Computed values

We ran r2SCAN on Al3Ca on amorphous SiO2 (remark: a learned potential made the glass) and found that its effective work function is 3.26 eV, its electrode work function (WF) after interface cleavage is 2.73 eV and its unrelaxed W_sep is 1.47 J/m^2.
When a film of La3Hf on a-HfSiO4 is calculated with r2SCAN (remark: a learned potential made the glass; this method failed a lab check: effective work function on HfO₂), the effective work function is 3.66 eV.
When a film of NbPt on a-Al2O3 is calculated with r2SCAN (remark: a learned potential made the glass; this method failed a lab check: effective work function on HfO₂), the effective work function is 4.41 eV.
We ran r2SCAN on Nb3Ag on amorphous HfSiO4 (remark: a learned potential made the glass; this method failed a lab check: effective work function on HfO₂) and found that its effective work function is 4.17 eV.
When Re on amorphous HfO2 is calculated with r2SCAN (remark: a learned potential made the glass; this method failed a lab check: effective work function on HfO₂), the effective work function is 4.15 eV.
When Mo on amorphous ZrO2 is calculated with r2SCAN (remark: a learned potential made the glass; this method failed a lab check: effective work function on HfO₂), the effective work function is 4.07 eV.
We ran r2SCAN on a film of Pt3Sc on a-SiO2 (remark: a learned potential made the glass) and found that its effective work function is 4.46 eV, its electrode work function (WF) after interface cleavage is 4.10 eV and its unrelaxed W_sep is 1.07 J/m^2.
When a film of Mo3In on a-ZrO2 is calculated with r2SCAN (remark: a learned potential made the glass; this method failed a lab check: effective work function on HfO₂), the effective work function is 4.06 eV.
We ran r2SCAN on a film of Sb3Zr on a-HfO2 (remark: a learned potential made the glass; this method failed a lab check: effective work function on HfO₂) and found that its effective work function is 4.28 eV.
We ran r2SCAN on a film of Zr3Ti on a-ZrO2 (remark: a learned potential made the glass; this method failed a lab check: effective work function on HfO₂) and found that its effective work function is 3.72 eV.
We ran r2SCAN on CuMo on amorphous Al2O3 (remark: a learned potential made the glass; this method failed a lab check: effective work function on HfO₂) and found that its effective work function is 3.95 eV.
We ran r2SCAN on a film of CuW on a-SiO2 (remark: a learned potential made the glass) and found that its effective work function is 4.08 eV, its electrode work function (WF) after interface cleavage is 4.21 eV and its unrelaxed W_sep is 0.893 J/m^2.
When a film of Ti3Pt on a-ZrO2 is calculated with r2SCAN (remark: a learned potential made the glass; this method failed a lab check: effective work function on HfO₂), the effective work function is 3.81 eV.
When a film of InTi on a-ZrO2 is calculated with r2SCAN (remark: a learned potential made the glass; this method failed a lab check: effective work function on HfO₂), the effective work function is 3.75 eV.
We ran r2SCAN on a film of Cd3Ta on a-HfO2 (remark: a learned potential made the glass; this method failed a lab check: effective work function on HfO₂) and found that its effective work function is 3.69 eV.
When a film of LuSn on a-ZrO2 is calculated with r2SCAN (remark: a learned potential made the glass; this method failed a lab check: effective work function on HfO₂), the effective work function is 3.59 eV.